Calculated properties

crystal; system; theory; remark; result
near-interfacial V_O defect with one N atom added, a-SiO2 on a-InGaZnO4; 0.8 Å into the amorphous InGaZnO4 from interface 1; HSE06; "one site in one model; a lower structure may be missing; not checked against measurements"; N binding energy with EF at the conduction band edge of a-InGaZnO4 (free-atom reference, positive = bound) 4.52 eV
an O vacancy with added N near the interface of amorphous Al2O3 on amorphous InGaZnO4; 1.4 Å into the amorphous Al2O3 from interface 2; r2SCAN; "one site in one model; a nearby site is lower; a lower state of another sort isn't counted; a lower structure may be missing; not checked against measurements"; "N binding energy with EF at the valence band edge of a-InGaZnO4 (free-atom reference, positive = bound) 1.01 eV; N binding energy with EF at midgap of a-InGaZnO4 (free-atom reference, positive = bound) 2.52 eV; N binding energy with EF at the conduction band edge of a-InGaZnO4 (free-atom reference, positive = bound) 4.19 eV"